We ran AM05 on the (110) facet of TiSnTe₄ (Imma, orthorhombic) (8.5 Å thick film) (remark: doubtful) and found that its electron work function is 5.14 eV. We ran PBEsol on the (100) facet of PtNiGe₂ (Pmn2₁, orthorhombic) (3.6 Å thick film) (remark: doubtful) and found that its electron work function is 4.91 eV. When the (001) facet of C49 TiSi₂ (8.8 Å thick film) is calculated with PBE, the electron work function is 4.49 eV. In experiments on TiSi2 (Fddd), the work function is 3.95 eV. We ran PBE on the (0001) surface of NbCo3 (P63/mmc) (8.3 Å film) and found that its electron work function is 4.97 eV. When the (10-11) surface of Al (R-3m) (17.5 Å film) is calculated with r²SCAN+D4, the electron work function is 4.25 eV. In experiments on Al (phase not stated), the work function is 4.2 eV (value at 0 K). When the (110) surface of VMn (Pm-3m) (4.0 Å film) is calculated with revPBE (remark: doubtful), the electron work function is 4.46 eV. We ran PBEsol on the (110) facet of SrPdPtAs₂ (P4/nmm, tetragonal) (4.4 Å thick film) and found that its electron work function is 3.82 eV. When a (001) slab of NiCu₆ (~8 Å thick ({311} of the parent cubic lattice), outermost Cu replaced by Au) is calculated with r²SCAN, the electron work function is 5.01 eV. We ran PBE on the (101̄0) facet of CaGa₂ (P6₃/mmc, hexagonal) (7.8 Å thick film) and found that its electron work function is 4.39 eV. When the (11-20) surface of GaVGe2 (P3m1) (4.1 Å film) is calculated with PBE, the electron work function is 4.22 eV. When a (100) slab of NbMnGe₄ (thickness ≈ 8 Å, indexed as {001} in the underlying tetragonal cell, Si substituted for the outermost Ge) is calculated with PBE, the electron work function is 4.54 eV. We ran PBEsol on a (001) slab of NiB (approximately 9 Å thick, with C on the outermost B sites) and found that its electron work function is 5.33 eV. We ran LDA on the (0001) surface of Ru3Ga (P63/mmc) (4.3 Å film) and found that its electron work function is 5.13 eV. When the (110) surface of MnFeNi (I4mm) (6.9 Å film) is calculated with PBE (remark: not the ground state), the electron work function is 4.33 eV. When the (001) facet of alpha-Cr (12.7 Å thick film) is calculated with vdW-DF2 (remark: doubtful), the electron work function is 3.51 eV. Measurements on Cr (Im-3m) find a work function of 4.6 eV (clean surface). We ran PBE on the (100) surface of D022 ZrAl3 (I4/mmm) (7.9 Å film) and found that its electron work function is 4.18 eV. Experiment gives ZrAl3 (phase not stated) a work function of 3.31 eV (1400 K, approximate). We ran PBEsol+D3 on the (100) facet of Al₂Cu (C2/m, monoclinic) (20.1 Å thick film) and found that its electron work function is 4.27 eV. We ran PBE on the (100) surface of ScCuP2 (P4/nmm) (7.2 Å film) and found that its electron work function is 4.20 eV. When the (100) facet of Ti₂Mo₅ (C2/m, monoclinic) (9.8 Å thick film) is calculated with r²SCAN, the electron work function is 3.79 eV. When the (100) facet of CrPAs (C2/m, monoclinic) (14.6 Å thick film) is calculated with r²SCAN (remark: doubtful), the electron work function is 4.67 eV. When the (010) facet of ordered Hf₀.₅Ti₀.₅N (Pmmn, orthorhombic) (4.4 Å thick film) is calculated with PBEsol, the electron work function is 2.90 eV. When the (001) surface of PdPtTe2 (C2/m) (6.8 Å film) is calculated with PBEsol, the electron work function is 4.53 eV. When the (101̄0) facet of TaMoN₂ (P3̄m1, trigonal) (10.0 Å thick film) is calculated with PBE, the electron work function is 4.19 eV. When a neutral Te-on-Sb antisite in a sheet of BiSbTe3 (20-atom cell) is calculated with PBE, the electron work function is 4.78 eV.